{"compound": "low-density non-crystalline InGaZnO4 (mass density 5.53 g/cm³)", "system": "nearest metal to an H on metal at interstitial H (charge -1)", "method": "r2SCAN ΔSCF", "remark": "not checked against measurements; a learned potential made the glass; without the cell's charged background, about 0.2 eV higher per unit of positive charge; some sites include a lasting rearrangement of the glass; most sites probably have a lower form", "Zn 2p binding energy minus its mean value in the defect-free film (minimum over 15 Zn sites) [eV]": -0.50, "highest zinc 2p binding-energy shift among the 15 sites occupied by zinc, with that element's mean in the defect-free film taken as zero [eV]": 0.53, "ΔBE(Zn 2p) vs. the defect-free film's Zn mean, avg. of the 8 sites bonded to 3 O + 1 H [eV]": -0.12, "ΔBE(Zn 2p) vs. the defect-free film's Zn mean, avg. of the 6 sites bonded to 4 O + 1 H [eV]": 0.08}